Computed values

Calculations on the neutral Os vacancy in OsGa₂ [#70] (36-atom cell, Ga-rich growth conditions) with rev-vdW-DF2 (remark: doubtful: it includes the strain energy of another functional's geometry) yield a defect formation enthalpy ΔH_f of 1.2 eV.